First-principles data

With r²SCAN, we obtain for Mg segregant at the Σ11 (332)[1-10] STGB in fcc Al (one solute atom per 1.12 nm²) (remark: not checked against measurements) a free-surface segregation energy, ΔE_seg^FS, relative to substitutional solute in bulk Al, with the solute where cleavage leaves it (negative = segregation favored) of -0.26 eV.